An O atom (bonded to 2 In and 2 Zn; 3.66 Å from the defect) at an O vacancy holding one H (charge -1; as H on metal; the missing O was bonded to 2 In and 1 Zn; nearest metals In at 1.4 Å, In at 2.4 Å, Zn at 2.6 Å, Ga at 3.1 Å and In at 3.7 Å) in low-density non-crystalline InGaZnO<sub>4</sub> (mass density 4.75 g/cm³) was studied in r²SCAN (remark: such values missed their lab check; a learned potential made the glass; metals trap two of the electrons, and in HSE06 such forms are almost never as stable as charge +1), where its quadrupole coupling C_Q of ¹⁷O equals 2.43 MHz and its field-gradient asymmetry η equals 0.41.